{"formula": "CuGaTe2(110) with an AlSb(110) overlayer", "xc": "hybrid DFT (HSE06)", "valence band offset of AlSb with respect to CuGaTe2 [eV]": 0.07}
{"formula": "I-42d SiO2(100) on P-4m2 InGaP2(100) [zincblende (110)]", "xc": "r2SCAN+rVV10 with HSE06 band edges", "valence band offset of SiO2 with respect to InGaP2 [eV]": -3.85, "conduction band offset of SiO2 with respect to InGaP2 [eV]": 2.20}
{"formula": "P63/mmc MoSe2(0001) on Fm-3m BaSe(100)", "xc": "r2SCAN+rVV10 with HSE06 band edges", "valence band offset of MoSe2 with respect to BaSe [eV]": -0.16, "conduction band offset of MoSe2 with respect to BaSe [eV]": -1.43}
{"formula": "Ba2TiO4(10-1) with a La2Zr2O7(110) overlayer", "xc": "r2SCAN+rVV10 with HSE06 band edges", "valence band offset of La2Zr2O7 with respect to Ba2TiO4 [eV]": 0.22, "conduction band offset of La2Zr2O7 with respect to Ba2TiO4 [eV]": 0.00}
{"formula": "P21/c HfO2(10-1) on P-3m1 CaMg2As2(10-11)", "xc": "r2SCAN+rVV10 with HSE06 band edges", "valence band offset of HfO2 with respect to CaMg2As2 [eV]": -3.11, "conduction band offset of HfO2 with respect to CaMg2As2 [eV]": 0.71}
{"formula": "P43212 ZnP2(001) on Fm-3m ZrO2(110)", "xc": "r2SCAN+rVV10 with HSE06 band edges", "valence band offset of ZnP2 with respect to ZrO2 [eV]": 2.66, "conduction band offset of ZnP2 with respect to ZrO2 [eV]": -0.21}
{"formula": "As2Te3(100) with a hexagonal GaN(10-10) overlayer", "xc": "r2SCAN+rVV10 with HSE06 band edges", "valence band offset of GaN with respect to As2Te3 [eV]": -0.88, "conduction band offset of GaN with respect to As2Te3 [eV]": 1.66}
{"formula": "CuGaSe2(110) with a ZnGeP2(110) overlayer", "xc": "r2SCAN+rVV10", "remark": "not checked against measurements", "valence band offset of ZnGeP2 with respect to CuGaSe2 [eV]": -0.29, "conduction band offset of ZnGeP2 with respect to CuGaSe2 [eV]": 0.53}
{"formula": "Ga2AsP(112) [zincblende (110)] with a ZnGeP2(110) overlayer, fit 3", "xc": "hybrid DFT (HSE06)", "remark": "not checked against measurements", "valence band offset of ZnGeP2 with respect to Ga2AsP [eV]": -0.21, "conduction band offset of ZnGeP2 with respect to Ga2AsP [eV]": -0.11}
{"formula": "AlInAs2(001) [zincblende (100)] with a CuAlTe2(001) overlayer, fit 4", "xc": "hybrid DFT (HSE06)", "remark": "not checked against measurements", "valence band offset of CuAlTe2 with respect to AlInAs2 [eV]": 0.57, "conduction band offset of CuAlTe2 with respect to AlInAs2 [eV]": 1.27}
{"formula": "Al5C3N(0001) with a Cs2PtC2(10-10) overlayer", "xc": "r2SCAN+rVV10 with HSE06 band edges", "valence band offset of Cs2PtC2 with respect to Al5C3N [eV]": 2.72, "conduction band offset of Cs2PtC2 with respect to Al5C3N [eV]": 1.93}
{"formula": "LaScO3(111) with a CaPtO3(010) overlayer", "xc": "r2SCAN+rVV10 with HSE06 band edges", "valence band offset of CaPtO3 with respect to LaScO3 [eV]": 1.16, "conduction band offset of CaPtO3 with respect to LaScO3 [eV]": -1.57}
{"formula": "InP(110) with an AlSb(110) overlayer", "xc": "r2SCAN+rVV10 with HSE06 band edges", "valence band offset of AlSb with respect to InP [eV]": 0.74}
{"formula": "AlP(110) with a ZnSiAs2(110) overlayer", "xc": "hybrid DFT (HSE06)", "remark": "not checked against measurements", "valence band offset of ZnSiAs2 with respect to AlP [eV]": 0.96, "conduction band offset of ZnSiAs2 with respect to AlP [eV]": 0.39}
{"formula": "t-HfO2(100) with a Nd2O2S(0001) overlayer", "xc": "r2SCAN+rVV10 with HSE06 band edges", "remark": "4f levels left out", "valence band offset of Nd2O2S with respect to HfO2 [eV]": 1.08, "conduction band offset of Nd2O2S with respect to HfO2 [eV]": -1.33}
{"formula": "InN(10-10) with an AlInN2(100) [wurtzite (11-20)] overlayer", "xc": "r2SCAN+rVV10 with HSE06 band edges", "valence band offset of AlInN2 with respect to InN [eV]": -0.85, "conduction band offset of AlInN2 with respect to InN [eV]": 0.98}